{"formula": "α-Al2O3", "sg": "R-3c", "case": "Mg on Al's site next to Zn on Al's site, charge 0, spin 1, about C1 symmetry, nucleus: Al with 6 O at 1.83 to 2.01 Å, 1.84 Å from the atom with the most spin", "xc": "HSE06 hybrid DFT", "remark": "the isotropic part lacks core polarization", "principal ²⁷Al hyperfine value (smallest in size) [MHz]": -11.4, "principal ²⁷Al hyperfine value (middle in size) [MHz]": -13.3, "principal ²⁷Al hyperfine value (largest in size) [MHz]": -13.6}
{"formula": "pristine monoclinic HfO2(001)", "case": "N atom (bonded to 2 C and Hf) of intact adsorbed HfCp(NMe2)3, θ = 0.95 nm⁻²", "xc": "PBEsol ΔSCF on r2SCAN+rVV10 geometries", "remark": "not checked against measurements; the surface is metastable, as it has a lower form; partly dissociated, with a bond stretched by over 18%; a bond of the surface opens", "core-level N 1s binding-energy shift (relative to N bonded to 2 C and Hf in gaseous HfCp(NMe2)3, a mean over 3 such atoms) [eV]": -0.24}
{"formula": "ordered Hf0.5Zr0.5O2", "sg": "Pc, No. 7", "case": "Cr_Hf, polar orthorhombic phase, Hf and Zr in alternate (001) planes, charge -1, spin 3/2, about C1 symmetry, nucleus: Zr with 7 O at 2.04 to 2.27 Å, 3.36 Å from the atom with the most spin", "xc": "PBEsol on HSE06 geometries", "remark": "hardly checked against measurements for such a metal; the isotropic part is numerically unsure by about 3 MHz; the isotropic part lacks core polarization", "isotropic ⁹¹Zr hyperfine coupling a [MHz]": -3.34}
{"formula": "amorphous 3:1:2 indium-gallium-zinc oxide", "case": "H atom (neighbours Zn at 1.75 Å (which has 3 O), Zn at 1.94 Å (4 O), Zn at 2.05 Å (4 O); nearest O at 2.58 and 2.76 Å) at an O vacancy holding one H (charge -1; as H on metal; the missing O was bonded to 1 In and 3 Zn; nearest metals Zn at 1.7 Å, Zn at 1.9 Å, In at 2.0 Å, Zn at 2.1 Å and Zn at 3.3 Å)", "xc": "r2SCAN meta-GGA", "remark": "such values missed their lab check, which had only other elements; a learned potential made the glass; it may ionize in a larger cell; metals trap two of the electrons, and in HSE06 such forms are almost never as stable as charge +1", "quadrupole coupling C_Q of ²H [MHz]": 0.042, "field-gradient asymmetry η": 0.51}
{"formula": "surface reaction AlH(N(CH3)3)(ads) → Al(N(CH3)3)(ads) + H(ads) on RuAl(110) with Al/Ru termination", "xc": "r2SCAN+rVV10//rev-vdW-DF2", "remark": "this method puts whole depositions too far uphill; the slab's lower magnetic state isn't used", "reaction energy (each species adsorbed separately) [eV]": 0.01}
{"formula": "one N2 molecule on free-standing single-layer 1H-MoS2 with two S atoms removed, one from each face, from the closest possible pair of sites", "case": "translocation transition state", "xc": "r2SCAN+rVV10", "remark": "the gas bonds to the opening on its way, and may stay there; the molecule can also react with the sheet; within the noise", "harmonic wavenumber of the guest with the sheet held still (5th highest mode) [cm-1]": 65}
{"formula": "solution-phase reaction H2O2 + Si(OSiH3)4 → Si(OOH)(OSiH3)3 + SiH3(OH) (solvent: water)", "case": "pure water as a continuum only, non-dissociated solutes at 1 mol/L", "xc": "ωB97M-V/C-PCM//B3LYP-D4", "remark": "checked against only a few measurements", "Gibbs energy of reaction at 25 °C [kJ/mol]": 32.2}
{"formula": "amorphous 1:1:4 indium-gallium-zinc oxide", "case": "In atom (bonded to 5 O; 3.03 Å from the defect) at an O vacancy (charge +2; the missing O was bonded to 1 In and 2 Zn; nearest metals Zn at 1.9 Å, Zn at 2.2 Å, Zn at 2.6 Å, In at 3.0 Å and In at 3.4 Å)", "xc": "r2SCAN meta-GGA", "remark": "not checked against measurements; a learned potential made the glass; without the cell's charged background, about 0.2 eV higher per unit of positive charge; with the core hole its sign may differ", "initial-state In 1s binding-energy shift (relative to its element's mean in the defect-free film) [eV]": -0.07, "initial-state In 1s binding-energy shift (relative to the same atom without the defect) [eV]": -0.27}
{"formula": "Al2S2Se quintuple layer of α-In2Se3 type (S-Al-Se-Al-S from the top)", "case": "in a form with sixfold metals and the middle anion centred (AbCaB), on its own relaxed lattice", "xc": "r2SCAN+rVV10", "remark": "not checked against measurements", "energy relative to the polar form [meV per 5-atom cell]": 58.26}
{"formula": "ferroelectric SrBi2Ta2O9", "case": "Na_Bi", "xc": "r2SCAN meta-GGA", "remark": "this charge state isn't settled", "distance from the Na atom to its nearest neighbour, O (charge +3) [Å]": 2.26, "displacement of the Na atom from the lattice site (charge +3) [Å]": 1.07, "distance from the Na atom to its nearest neighbour, O (charge +1) [Å]": 2.33, "displacement of the Na atom from the lattice site (charge +1) [Å]": 0.68, "distance from the Na atom to its nearest neighbour, O (charge -2) [Å]": 2.32, "displacement of the Na atom from the lattice site (charge -2) [Å]": 0.05}
{"formula": "interstitial H in amorphous In-Ga-Zn oxide (In:Ga:Zn = 10:1:1)", "case": "177-atom sample no. 5", "xc": "r2SCAN + transition-state theory", "remark": "a learned potential made the glass; the activation energy is too high, to judge by measurements", "log10 of the defect's diffusivity in cm²/s (charge +1, at 100 °C)": -16.3, "log10 of the defect's diffusivity in cm²/s (charge +1, at 200 °C)": -13.1, "log10 of the defect's diffusivity in cm²/s (charge +1, at 300 °C)": -11.1, "log10 of the defect's diffusivity in cm²/s (charge +1, at 400 °C)": -9.7}
{"formula": "splitting of an adsorbed N2 molecule into 2 N adatoms on Rh(100)", "xc": "harmonic transition-state theory on rev-vdW-DF2", "remark": "this method missed its lab check on barriers", "log10 of the forward rate constant in s⁻¹ (200 °C)": -1.2, "log10 of the forward rate constant in s⁻¹ (300 °C)": 1.3, "log10 of the forward rate constant in s⁻¹ (400 °C)": 3.0, "log10 of the backward rate constant in s⁻¹ (300 °C, per site at unit coverages)": -3.4, "log10 of the reaction probability per collision from the gas (300 °C)": -9.1}
{"formula": "Mo3Al", "sg": "Pm-3n, No. 223", "case": "P bound to the Al vacancy, P at a site neighboring 12 Mo", "xc": "r2SCAN meta-GGA", "shortest P-Mo distance [Å]": 2.74, "distance of P from the nearest ideal Al site (a vacated one) [Å]": 0.00}
{"formula": "amorphous 5:1:6 indium-gallium-zinc oxide", "case": "O atom (neighbours Zn at 2.00 Å (which has 5 O), In at 2.11 Å (6 O), In at 2.15 Å (5 O), In at 2.28 Å (6 O)), defect-free quenched configuration #5, spectral broadening 1 eV, measured ZnO peak used as the energy calibration standard", "xc": "r2SCAN with half a core hole", "remark": "such values missed their lab check; a learned potential made the glass", "onset of the O K-edge absorption (where the cross-section reaches 0.25 Mb) [eV]": 531.56, "centroid of the O K-edge absorption (over 528 to 548 eV) [eV]": 538.82, "peak energy of the O K-edge absorption (1st of 3 peaks) [eV]": 533.7, "peak energy of the O K-edge absorption (2nd of 3 peaks) [eV]": 539.0, "peak energy of the O K-edge absorption (3rd of 3 peaks) [eV]": 540.6}
{"formula": "β-Si3N4(0001) with respective NH2 and NH surface densities of 6.0 and 6.0 nm⁻²", "case": "reaction N-H* + InEt3 → N-InEt2* + C2H6 (first ligand exchange), periodic cell with a 1.50 nm² cross section", "xc": "RPBE//r2SCAN+rVV10", "remark": "not checked against measurements", "adsorption energy before reaction (negative if bound) [eV]": 0.21, "reaction energy (from the separated reactants to the separated products) [eV]": -0.36, "reaction energy (from the separated reactants to the separated products, at the best site found) [eV]": 0.00, "reaction energy (from the separated reactants to the adsorbed products, before desorption) [eV]": -0.17, "desorption energy of the gaseous product [eV]": -0.20}
{"formula": "V_In near the Al2O3/In-terminated InP(001) interface", "case": "interface 1 (Al2O3 on the upper cation-terminated (001) face of InP), 0.2 Å into InP, bonded to 3 O + 2 P", "xc": "TASK", "remark": "one site in one model; the defect moves or rebonds away from this site; includes a wider rearrangement of the stack; the same calculation in HSE06 missed its lab check", "effective correlation energy U (charge +2) [eV]": -1.61, "effective correlation energy U (charge +1) [eV]": 3.20}
{"formula": "F⁻ attack on a GeH2(SiH3)-SiH3 cluster representing SiGe with Ge–Si bond rupture in aqueous medium", "case": "no explicit water beyond the model, etchant concentration 1 mol·L⁻¹, direct mechanism, no adduct formed", "xc": "PBE0-D3(BJ)/SMD//B3LYP-D4", "remark": "this method missed its lab check; with so few waters the separated reactants lie too high, so the etchant seems too reactive", "Gibbs energy of the reactant complex relative to the separated reactants (25 °C) [kJ/mol]": 17.3, "Gibbs energy of the product complex relative to the separated reactants (25 °C) [kJ/mol]": 91.3}
{"formula": "O vacancy with added H and OH near the interface of SiO2 on Si(001) (model 3)", "case": "within non-crystalline SiO2, 5.6 Å from interface no. 1", "xc": "HSE06 hybrid DFT", "remark": "one site in one model; shallow levels aren't counted; a lower structure may be missing", "stable charge across the gap of Si [e]": 0.00}
{"formula": "amorphous oxide of In and Ga in the atomic ratio 2:1", "case": "O atom (bonded to 2 In and 1 Ga; 3.92 Å from the defect) at an O vacancy holding one H (charge +1; as H on metal; the missing O was bonded to 4 In; nearest metals In at 2.1 Å, In at 2.1 Å, In at 2.4 Å, In at 2.5 Å and Ga at 3.4 Å)", "xc": "r2SCAN meta-GGA", "remark": "not checked against measurements; a learned potential made the glass; without the cell's charged background, about 0.2 eV higher per unit of positive charge; with the core hole its sign may differ", "initial-state O 1s binding-energy shift (relative to its element's mean in the defect-free film) [eV]": 0.32, "initial-state O 1s binding-energy shift (relative to the same atom without the defect) [eV]": -0.01}
{"formula": "O vacancy with added N near the amorphous HfO2/amorphous In3GaZn2O8 interface", "case": "within non-crystalline In3GaZn2O8, 0.5 Å from interface no. 1", "xc": "r2SCAN meta-GGA", "remark": "one site in one model; the glass itself may hold the carrier; the passivant doesn't stay bonded at the defect; includes a wider rearrangement of the stack; the same calculation in HSE06 missed its lab check", "transition level above valence band of amorphous In3GaZn2O8 (+5/0) [eV]": 0.64}
{"formula": "gaseous Rh(hfac)(cod)", "case": "name: (1,5-cyclooctadiene)(hexafluoroacetylacetonato)rhodium", "xc": "G0W0@ωB97X-D3(BJ)//ωB97X-D3(BJ)", "remark": "not checked against measurements", "binding energy of occupied level 25 (counted from the highest, with levels of like energy grouped) [eV]": 16.0, "binding energy of occupied level 26 (counted from the highest, with levels of like energy grouped) [eV]": 16.1, "binding energy of occupied level 27 (counted from the highest, with levels of like energy grouped) [eV]": 16.8, "binding energy of occupied level 28 (counted from the highest, with levels of like energy grouped) [eV]": 16.9, "binding energy of occupied level 29 (counted from the highest, with levels of like energy grouped) [eV]": 17.0, "binding energy of occupied level 30 (counted from the highest, with levels of like energy grouped) [eV]": 17.6}
{"formula": "hydroxylated hexagonal La2O3(0001), with 10.0 OH per nm²", "case": "band of the bend of OH bonded to three La (mixed with the Hf-O stretch of O bonded to Hf and three La; skeletal bend at La bonded to eight O; the 2nd highest in wavenumber of 3 such; one mode per cell) at the reacting site after the step O-HfCl3* + H2O → O-HfCl2(OH)* + HCl (earlier: HfCl4 binds at O-H and loses Cl as HCl), 1.2 nm² cell", "xc": "rev-vdW-DF2", "remark": "not checked against measurements; one of several forms of this termination; the product may have lower forms; less sure, as it couples to atoms that were held", "infrared intensity (per cell, field normal to the surface) [km/mol]": 56}
{"formula": "H adatom on Si-precovered (5.9 per nm²), Si-terminated TaSi2(10-12)", "case": "simulation cell of 1.53 nm² in the surface plane", "xc": "r2SCAN+rVV10//rev-vdW-DF2", "remark": "the same calculation in rev-vdW-DF2 missed its lab check on clean surfaces; the search may have missed a lower arrangement of the layer", "formation energy (against H2(g)) [eV]": -0.43, "change in adsorption energy from the clean surface (positive if weaker) [eV]": 0.03}
{"formula": "periclase (MgO)", "case": "Ga_Mg-Ti_Mg complex, charge 0, spin 1/2, about C2v symmetry, nucleus: O with 5 Mg at 2.01 to 2.16 Å and 1 Ga at 2.24 Å, 3.5 Å from the atom with the most spin, mean of 2 alike", "xc": "DD-PBE0 on HSE06 geometries", "remark": "this charge is never the stable one", "isotropic ¹⁷O hyperfine coupling a [MHz]": 16.9, "axial ¹⁷O hyperfine coupling b (A∥ = a + 2b) [MHz]": 1.78, "quadrupole coupling eQVzz/h of ¹⁷O [MHz]": 0.68, "net spin on the atom (in its Voronoi cell) [electrons]": -0.009}